Q: What does r²SCAN ΔSCF on r²SCAN+rVV10 geometries give for a Ga atom (in C2H6Ga; bonded to 2 C, and to 2 O of the surface) of reacted GaMe3 (split into C2H6Ga (on O) and CH3 (on Ga)) on bare amorphous InGaZnO4 (coverage 0.86 per nm²) (remark: not checked against measurements; one small patch, and a learned potential made the glass; other products may be lower)?
A: The Ga 2p3/2 BE shift vs. Ga with 3 C neighbors in gaseous Me3Ga is -0.15 eV, the initial-state part of the Ga 2p3/2 shift (relative to Ga bonded to 3 C in gaseous GaMe3) is 0.98 eV and the final-state (screening) part of the Ga 2p3/2 shift (relative to Ga bonded to 3 C in gaseous GaMe3) is -1.13 eV.

Task: estimate the r²SCAN+rVV10 with spin–orbit coupling result for Ni substituting for Hf in free-standing monolayer 1T-HfS2 (remark: such values missed their lab check).
Answer: acceptor ionization energy (0/1-) 0.72 eV, Ec − ε(0/1-) 0.84 eV, ε(0/-1) vs. vacuum -5.92 eV, ε(1-/2-) − Ev 1.19 eV, Ec − ε(1-/2-) 0.38 eV and ε(-1/-2) vs. vacuum -5.46 eV

Q: What does r²SCAN give for a Zn atom (neighbours O at 1.98, 1.99 and 1.99 Å; H at 1.63 Å; nearest metal Zn at 2.86 Å; 1.63 Å from the defect) at interstitial H (charge -1; as H on metal; nearest metals Zn at 1.6 Å, Zn at 1.7 Å, Zn at 2.9 Å, In at 2.9 Å and Ga at 3.0 Å) in amorphous In-Ga-Zn oxide (In:Ga:Zn = 5:1:3) (remark: not checked against measurements; a learned potential made the glass; usually not the lowest form at this charge; without the cell's charged background, about 0.2 eV higher per unit of positive charge; with the core hole its sign may differ)?
A: The initial-state ΔBE(Zn 1s) vs. the Zn mean in the defect-free film is 0.19 eV and the change in the atom's initial-state Zn 1s binding energy on introducing the defect is -0.10 eV.

Q: What does ωB97M-V//ωB97X-D3(BJ) give for the dissociation of NiI⁻ into Ni⁻ and I in the gas phase (remark: not checked against measurements; includes a large, rough spin-orbit shift; the double hybrid and the other functionals disagree; a ground state's spin is unsure)?
A: The energy change on dissociation at 0 K is 3.25 eV.